Simulation summary

freestanding (001)-oriented ZrO2 thin film 6 cation layers thick, cut from the ferroelectric orthorhombic Pca2_1 phase, polar axis c, with 1 × (O replaced by 2 Cl) on each face per 27 Å² cell, faces named by its polarization as cut by r2SCAN+rVV10 (remark: not checked against measurements; the film left that phase as it relaxed, and what it became depends on the search) -> average M–Cl_2c bond length on the negative polar face 2.61 angstrom, mean atoms-in-molecules (AIM) charge per Cl atom bonded to 2 cations at the negative (P−) polar face -0.64 e, average M–O_2c bond length on the negative polar face 1.91 angstrom, mean atoms-in-molecules (AIM) charge per O atom bonded to 2 cations at the negative (P−) polar face -1.14 e, average M–O_4c bond length on the negative polar face 2.19 angstrom, mean atoms-in-molecules (AIM) charge per O atom bonded to 4 cations at the negative (P−) polar face -1.36 e
free-standing (01-11) film of 6 cation layers cut from hexagonal (P-3m1) La2O3, indexed on a 3.9 × 3.9 × 6.1 Å cell, 2×1 cell, with 3 HCl taken up on each face per 55 Å² cell by r2SCAN+rVV10 (remark: not checked against measurements; sensitive to the arrangement of H) -> avg. Cl bond length (Cl CN = 2, higher-E_vac side) 2.92 angstrom, average net Bader charge of Cl with 2 cation neighbors at the face with the higher E_vac -0.73 e, avg. Cl bond length (Cl CN = 3, higher-E_vac side) 2.93 angstrom, average net Bader charge of Cl with 3 cation neighbors at the face with the higher E_vac -0.73 e, avg. O bond length (O CN = 3, higher-E_vac side) 2.23 angstrom, average net Bader charge of O with 3 cation neighbors at the face with the higher E_vac -1.29 e